DFT results

Task: estimate the SevenNet-l3i5 (machine-learned potential) result for Ag$_{4}$Al [Immm, No. 71].
Answer: volume per atom 17 Å³/atom

Q: What does DFT-r2SCAN give for RhAl$_{3}$S$_{6}$ [R-3, No. 148] (uniaxially strained by -0.8% along [0001])?
A: The lattice parameter along the a axis is 6.018 angstrom, the c is 16.69 angstrom, the ρ$_{calc}$ is 3.581 g/cm^3, the average nearest-neighbour interatomic distance is 2.380 angstrom, the min. S–1NN distance is 2.376 angstrom and the largest S–ligand distance in the first coordination shell is 2.447 angstrom.

Task: estimate the WC result for YIn$_{2}$AlN$_{4}$ [Cmmm, No. 65] (in the ScIn$_{2}$AlN$_{4}$ lattice).
Answer: calculated energy gap 0.9 eV

Q: What does WC give for GaAl$_{6}$P$_{2}$As$_{5}$ [R3m, No. 160]?
A: The volume per atom is 22 Å³/atom.

Q: What does HSEsol give for TiRh$_{7}$ [Fm-3m, No. 225] (biaxial ε$_{∥}$ = +3%, (001) plane)?
A: The N(E) within ~0.2 eV of E$_{F}$ is 0.824 states/eV per atom, the strain energy is 32.39 meV per atom and the mean in-plane normal stress in the tension-positive convention is 12.20 GPa.

Q: What does DFT-r2SCAN give for Ba$_{3}$SrNb$_{2}$O$_{9}$ [P-3m1, No. 164] (biaxial ε$_{∥}$ = -4.5%, (10-10) plane) (remark: without LO-TO splitting)?
A: The highest Γ-point phonon frequency is 862 cm-1.

Task: estimate the DFT-PBEsol result for TiPtNiZn [I-4m2, No. 119].
Answer: ΔE$_{f}$ -0.7 eV per atom

Task: estimate the AM05 result for Ru$_{2}$Al$_{3}$ [P-3m1, No. 164].
Answer: softest optical mode frequency at q = 0 (negative if unstable) 156.1 cm-1

Q: What does MACE-MPA-0+D3(BJ) (machine-learned potential) give for stannite-type CuMn2InSe4 [I-42m]?
A: The softest optical mode frequency at q = 0 (negative if unstable) is 45.06 cm-1.

Q: What does DFT (LDA) give for solid hydrogen peroxide (HO) [P41212] (remark: doubtful: the cell may not be fully relaxed; without LO-TO splitting)?
A: The highest Γ-point phonon frequency is 2524 cm-1.

Q: What does DFT-PBEsol give for Zr$_{4}$AgZn$_{3}$ [P4/mmm, No. 123]?
A: The softest optical mode frequency at q = 0 (negative if unstable) is 65.52 cm-1.

Q: What does PET-OMat-S+D3(BJ) (machine-learned potential) give for AlGa3S6 [P1]?
A: The polycrystalline transverse sound velocity is 2.893 km s⁻¹ and the Debye temperature derived from elastic moduli is 343.5 K.

Task: estimate the MACE-MPA-0 (machine-learned potential) result for Ga$_{2}$SbS$_{4}$ [I4/m, No. 87] (biaxial ε$_{∥}$ = +1.6%, (001) plane).
Answer: strain energy 1.124 meV per atom and mean in-plane normal stress in the tension-positive convention 0.412 GPa

Q: What does r2SCAN+SOC give for Hf$_{2}$V$_{2}$CN$_{2}$ [Imm2, No. 44]?
A: The ΔE$_{f}$ is -1.1 eV per atom.

Task: estimate the DFT-PBEsol result for MgCdSTe [P3m1, No. 156] (uniaxially strained by +0.5% along [0001]) (remark: without LO-TO splitting).
Answer: highest Γ-point phonon frequency 341 cm-1

Task: estimate the DFT (LDA) result for YClBr$_{2}$ [C2/m, No. 12] (biaxial ε$_{∥}$ = +0.75%, (001) plane).
Answer: calculated energy gap 3.7 eV

Q: What does DFT-r2SCAN give for AgSbF4 [P4/mmm]?
A: The volume per atom is 15 Å³/atom.

Task: estimate the DFT-r2SCAN result for ZrTeSe$_{2}$S$_{2}$ [P-1, No. 2] (remark: doubtful: it includes the strain energy of another functional's geometry).
Answer: ΔE$_{f}$ -0.8 eV per atom

Q: What does DFT-PBEsol give for FePbF6 [Fm-3m]?
A: The K$_{0}$ is 54 GPa.

Task: estimate the DFT-PBEsol result for Pb3P4 [P-43m].
Answer: ΔE$_{f}$ 0.4 eV per atom

Q: What does DFT-PBEsol give for CaMg3Zn [I4mm]?
A: The N(E) within ~0.2 eV of E$_{F}$ is 0.613 states/eV per atom, the directionally averaged bare plasma frequency is 6.348 eV, the Drude ħω_p (ab-plane component) is 6.429 eV, the unscreened plasma frequency along c is 6.183 eV, the directionally averaged resistivity–mean free path product is 10.16 10⁻¹⁶ Ω m² and the basal-plane resistivity scaling figure of merit (ρ$_{0λ}$) is 10.03 10⁻¹⁶ Ω m².

Q: What does r2SCAN+rVV10 give for Mn6N [P-31m] (+0.8% biaxial strain in the (0001) plane)?
A: The N(E) within ~0.2 eV of E$_{F}$ is 1.012 states/eV per atom, the strain energy is 2.116 meV per atom and the mean in-plane normal stress in the tension-positive convention is 4.161 GPa.

Q: What does DFT-PBEsol give for Ba$_{2}$SrMnReO$_{8}$ [R3m, No. 160]?
A: The ΔE$_{f}$ is -2.2 eV per atom.

Task: estimate the DFT-HSE06 result for CdIr$_{2}$Sn$_{2}$ [P-3m1, No. 164].
Answer: N(E) within ~0.2 eV of E$_{F}$ 0.310 states/eV per atom, isotropic shear modulus μ (Hill approximation) 56.44 GPa, aggregate Young's modulus Y (VRH) 150.6 GPa, second-order elastic constant C$_{11}$ 213.6 GPa, second-order elastic constant C$_{12}$ 111.9 GPa and second-order elastic constant C$_{13}$ 115.3 GPa